| compound | symmetry | system | functional | remark | ¹H principal hyperfine coupling constant (smallest in magnitude) [MHz] | intermediate-magnitude principal value of the ¹H hyperfine tensor [MHz] | largest-magnitude principal value of the ¹H hyperfine tensor [MHz] |
|---|---|---|---|---|---|---|---|
| wurtzite AlN | P63mc | Ge on Al's site next to interstitial H, charge +1, spin 1/2, about Cs symmetry, nucleus: H with 3 Al at 1.93 to 1.99 Å and 3 N at 2.10 to 2.16 Å, part of the defect and with the most spin | DFT-HSE06 | this charge is never the stable one | 1169 | 1172 | 1172 |
| θ-Al2O3 | C2/m | vacancy of Al next to interstitial H, charge -1, spin 1/2, on the Al site with 4 O at a mean 1.77 Å, about Cs symmetry, nucleus: H with 1 O at 0.97 Å, part of the defect, 6.23 Å from the atom with the most spin | DFT-HSE06 | - | -0.23 | -0.35 | 0.58 |
| InP | - | nearest-neighbor H<sub>i</sub>–B<sub>In</sub> pair, charge 0, spin 1/2, about C3v symmetry, nucleus: H with 1 B at 1.27 Å, part of the defect, 1.94 Å from the atom with the most spin | DFT-HSE06 | this charge is never the stable one | 30.0 | 30.0 | 102 |
| ordered Hf<sub>0.5</sub>Zr<sub>0.5</sub>O<sub>2</sub> | Pc | nearest-neighbor H<sub>i</sub>–Y<sub>Zr</sub> pair, polar orthorhombic phase, Hf and Zr in alternate (001) planes, charge +1, spin 1/2, about C1 symmetry, nucleus: H with 1 O at 0.97 Å, 1 Hf at 2.43 Å, 1 Zr at 2.43 Å and 1 Y at 2.74 Å, part of the defect, 2.96 Å from the atom with the most spin | DFT-HSE06 | a lower, rearranged state exists | -1.37 | -3.48 | 4.85 |